We ran r2SCAN+rVV10 on Cs2Cd2Te2S in C2/m and found that its bulk elastic modulus is 21 GPa.